HSEsol predicts that the (010) surface of Mg3In2Ga [Cmmm] (6.8 Å film) has a calculated band gap E$_{g}$ of 0.00 eV.
r²SCAN gives the (001) surface of HfTa5Mo6 [Immm] (13.6 Å film) an electronic density of states near the Fermi level (within about 0.2 eV) of 0.869 states/eV per atom.
GGA-PBEsol gives a (110)-oriented film of Cu$_{3}$RuY$_{4}$ (about 7 Å thick, with Zn for the outermost Cu) (remark: doubtful) an electronic density of states near the Fermi level (within about 0.2 eV) of 0.994 states/eV per atom.
GGA-PBEsol predicts that a substitutional As impurity at the Te site (As$_{Te}$) (next to 2 Mn and 1 Ti) in a sheet of MnTe$_{6}$Ti$_{2}$ (1 in 18) (remark: doubtful) has a work function φ of 4.71 eV.
HISS predicts that AsNi$_{2}$Y$_{5}$ [Fmmm] has an electronic density of states near the Fermi level (within about 0.4 eV) of 0.610 states/eV per atom.
HSE predicts that the neutral Y vacancy (V$_{Y}$) (next to 3 P and 3 S) in P$_{3}$S$_{4}$Y$_{8}$ [C2/m] (30-atom cell) has an electronic density of states near the Fermi level (within about 0.4 eV) of 0.294 states/eV per atom.
GGA-PBEsol predicts that a (11-20) film of MgYPt4Al2 (about 9 Å thick (on the ordered crystal's own axes)) has an electronic density of states near the Fermi level (within about 0.2 eV) of 0.446 states/eV per atom.
BEEF-vdW gives Al$_{2}$La$_{3}$O$_{7}$ [I4/mmm] an electronic density of states near the Fermi level (within about 0.4 eV) of 0.528 states/eV per atom.
HSE gives I$_{6}$Rb$_{2}$Re [Fm-3m] (remark: not the ground state) an E$_{f}$ of -0.91 eV per atom.
GGA-PBEsol predicts that a 2D sheet of HfTe$_{6}$Ti$_{2}$ has a work function φ of 4.95 eV.
HSE gives the (010) facet of Ta₃MoAs₃P [Cm] (5.0 Å thick layer) a work function φ of 4.43 eV.
r2SCAN+D3(BJ) predicts that Zr3TiSe12 [Cm] has an E$_{f}$ of -1.17 eV per atom.
HSE gives the (11-20) surface of Cd4SnS3Te2 [R3m] (8.3 Å film) a calculated minimum direct band gap of 2.090 eV.
HISS+SOC gives the (110) facet of AgCaLaMg [P4mm] (10.6 Å film) a work function φ of 3.02 eV.
DFT-LDA gives the neutral vanadium vacancy (Vac$_{V}$) (site 4 of 7) in CoV$_{15}$ [Cmmm] (32-atom cell, Co-rich) (remark: doubtful: it includes the strain energy of another functional's geometry) a defect formation enthalpy ΔH$_{f}$ of 3.26 eV.
r2SCAN+rVV10 gives a sheet of ZnMoF6 [C2/m] (2 layers) a cleavage energy E$_{cl}$ of 0.32 J m-2.
r2SCAN+D3(BJ) gives the neutral Se vacancy (V$_{Se}$) (site 3 of 7) in Hf$_{3}$SSe$_{7}$Sn [P3m1] (36-atom cell) (remark: doubtful: the moment doesn't fit the electron count, so bands are partly filled on this k-mesh) a net magnetic moment of the simulation cell (spin only) of 1.828 Bohr magnetons and a maximum local spin moment of 0.267 Bohr magnetons.
HSE gives the (110) facet of TiVZn$_{4}$ [P4/mmm] (5.8 Å film) (remark: doubtful: the cells may be in different spin or electronic states, so their differences needn't come from the stated change) a work function φ of 4.11 eV.
r2SCAN+rVV10 gives the (001) facet of tetragonal C$_{2}$Y (15.4 Å film) an electronic density of states near the Fermi level (within about 0.2 eV) of 0.302 states/eV per atom.
r²SCAN predicts that Al$_{4}$Mo$_{2}$NbTi$_{3}$ [P1] has a cell volume per atom of 16.0 Å³/atom.
HSEsol gives the (100) facet of As$_{2}$GaIn$_{2}$Sb [I-4m2] (8.6 Å film) a calculated band gap E$_{g}$ of 1.09 eV.
HSE predicts that Br$_{6}$Fr$_{2}$Pd [Fm-3m] has a calculated max. energy gap near E$_{F}$ of 1.919 eV and a calculated gap between the highest occupied and lowest unoccupied levels of 1.919 eV.
GGA-PBEsol gives a neutral Fe-on-Ir antisite (Fe$_{Ir}$) in Co$_{3}$FeIr$_{4}$ [I4/mmm] (32-atom cell) (remark: doubtful) a net magnetic moment of the simulation cell (spin only) of 18.74 Bohr magnetons.
optB86b-vdW predicts that In substituting for Cd (site 3 of 6) in Cd3SSe2 [P3m1] (1 in 18) (remark: doubtful: the moment doesn't fit the electron count, so bands are partly filled on this k-mesh) has a net magnetic moment of the simulation cell (spin only) of 0.555 Bohr magnetons and a maximum local spin moment of 0.057 Bohr magnetons.
GGA-PBEsol gives Cr$_{7}$V [I4/mmm] a cell volume per atom of 11.3 Å³/atom.
r²SCAN gives the (311) surface of PtIn2 [Fm-3m] (9.6 Å film) a mean nearest-neighbour distance of 2.710 angstrom, an extent of the slab's atomic coordinates along the surface normal of 8.616 angstrom and a minimum interatomic distance of 2.656 angstrom.
rev-vdW-DF2 predicts that Ag$_{3}$Br$_{2}$Cl$_{6}$Cu [Cm] has an electronic density of states near the Fermi level (within about 0.4 eV) of 0.630 states/eV per atom.
rVV10 gives the (110) surface of CaAlSi [I41md] (13.4 Å film) (remark: doubtful: it includes the strain energy of another functional's geometry) a surface energy γ of 0.97 J m-2.
DFT-LDA gives a (001)-oriented film of CaIn$_{2}$Ni (about 8 Å thick, with Sn for the outermost In) a work function φ of 4.38 eV.
HSE predicts that a neutral Se vacancy (site 4 of 6) in TaWMoSe6 [Cm] (27-atom cell) has an electronic density of states near the Fermi level (within about 0.4 eV) of 0.256 states/eV per atom.
r²SCAN gives the (110) surface of VNi2Ga [P4/mmm] (5.6 Å film) a work function φ of 4.62 eV.
PET-OMAD-S (machine-learned potential) predicts that AlRu$_{2}$Si [P4/mmm] has a lowest optical phonon frequency at Γ (imaginary shown as negative) of 117.9 cm⁻¹.